Simulation summary

Calculations on holes in CaSb4Te7 (P-3m1) with HSE06 + SOC yield a (S²σ/τ)_max at room temperature subject to abs(S) ≥ 100 μV/K of 4.3 ×10¹⁰ W/(m K² s).
With HSE06 + SOC, we obtain for electrons in Tl3SbS4 (P-1) a (S²σ/τ)_max at room temperature subject to abs(S) ≥ 100 μV/K of 4.8 ×10¹⁰ W/(m K² s).
With r2SCAN + SOC, we obtain for holes in Sb2Se2S (R-3m) (remark: The undoped crystal's own electrons and holes change the coefficient by 10 μV/K or more up to 10¹⁸ per cm³ at 300 K, up to 10¹⁹ at 600 K and up to 10²⁰ at 900 K, and the second set's often at heavier doping and lower temperature too. Those values hang on the gap, and on giving electrons and holes the same relaxation time. r2SCAN usually makes a gap too narrow. HSE06 gives these bands a gap of 0.18 eV) a (S²σ/τ)_max at room temperature subject to abs(S) ≥ 100 μV/K of 16 ×10¹⁰ W/(m K² s).
With r2SCAN + SOC, we obtain for conduction electrons in ordered W0.75Mo0.25SeS (P3m1) (remark: The undoped crystal's own electrons and holes change the coefficient by 10 μV/K or more up to 10¹⁸ per cm³ at 900 K, and the second set's often at heavier doping and lower temperature too. Those values hang on the gap, and on giving electrons and holes the same relaxation time. r2SCAN usually makes a gap too narrow. HSE06 gives these bands a gap of 0.95 eV) a peak τ-scaled power factor σS²/τ at room temperature of 8.6 ×10¹⁰ W/(m K² s), a peak τ-scaled power factor σS²/τ at 600 K of 24 ×10¹⁰ W/(m K² s) and a peak τ-scaled power factor σS²/τ at 900 K of 43 ×10¹⁰ W/(m K² s).
With HSE06 hybrid DFT, we obtain for conduction electrons in orthorhombic Y2W3O12 (Pbcn) a peak τ-scaled power factor σS²/τ at 600 K of 11 ×10¹⁰ W/(m K² s) and a peak τ-scaled power factor σS²/τ at 900 K of 11 ×10¹⁰ W/(m K² s).
With HSE06 hybrid DFT, we obtain for holes in CaBi2O4 (C2/c) a peak τ-scaled power factor σS²/τ at room temperature of 4.6 ×10¹⁰ W/(m K² s), a peak τ-scaled power factor σS²/τ at 600 K of 6.3 ×10¹⁰ W/(m K² s) and a peak τ-scaled power factor σS²/τ at 900 K of 7.3 ×10¹⁰ W/(m K² s).
Calculations on hole carriers in WMo2Se2S4 (P3m1) with HSE06 + SOC yield a peak τ-scaled power factor σS²/τ at room temperature of 4.7 ×10¹⁰ W/(m K² s), a peak τ-scaled power factor σS²/τ at 600 K of 12 ×10¹⁰ W/(m K² s) and a peak τ-scaled power factor σS²/τ at 900 K of 24 ×10¹⁰ W/(m K² s).
Calculations on holes in LiH2C5O4 (P-1) with HSE06 + SOC (remark: The holes are so heavy that they may hop rather than move in bands, which the calculation assumes) yield a peak τ-scaled power factor σS²/τ at room temperature of 5.7 ×10¹⁰ W/(m K² s), a peak τ-scaled power factor σS²/τ at 600 K of 5.9 ×10¹⁰ W/(m K² s) and a peak τ-scaled power factor σS²/τ at 900 K of 5.9 ×10¹⁰ W/(m K² s).
Calculations on conduction electrons in Sr3AlHO4 (I4/mcm) with HSE06 + SOC yield a peak τ-scaled power factor σS²/τ at room temperature of 38 ×10¹⁰ W/(m K² s), a peak τ-scaled power factor σS²/τ at 600 K of 66 ×10¹⁰ W/(m K² s) and a peak τ-scaled power factor σS²/τ at 900 K of 80 ×10¹⁰ W/(m K² s).
With HSE06 + SOC, we obtain for hole carriers in ordered Hg0.2Cd0.8Te (R3m) a peak τ-scaled power factor σS²/τ at room temperature of 3.3 ×10¹⁰ W/(m K² s), a peak τ-scaled power factor σS²/τ at 600 K of 8.3 ×10¹⁰ W/(m K² s) and a peak τ-scaled power factor σS²/τ at 900 K of 15 ×10¹⁰ W/(m K² s).
Calculations on conduction electrons in ZnS (P6_3mc) with r2SCAN + SOC yield a peak τ-scaled power factor σS²/τ at 600 K of 4.7 ×10¹⁰ W/(m K² s) and a peak τ-scaled power factor σS²/τ at 900 K of 8.1 ×10¹⁰ W/(m K² s).
With HSE06 + SOC, we obtain for holes in Ca2SnS4 (Pnma) a (S²σ/τ)_max at room temperature subject to abs(S) ≥ 100 μV/K of 7.8 ×10¹⁰ W/(m K² s).